According to r²SCAN ΔSCF on r²SCAN+rVV10 geometries, an F atom (bonded to H, and to Hf of the surface; donating an H bond to F) of intact adsorbed HF on fluorinated (-111) face of monoclinic-phase HfO2 carrying 18.3 fluorine atoms per square nanometer (coverage 0.76 per nm²) (remark: not checked against measurements; the surface is metastable, as it has a lower form; a bond of the surface opens) has a F 1s BE shift (reference: F attached to H in HF vapor) of -0.62 eV, an initial-state term of ΔE_B(F 1s) relative to F attached to H in HF gas of 2.09 eV and a final-state contribution to the F 1s core-level shift relative to F bonded to H in gas-phase HF of -2.71 eV.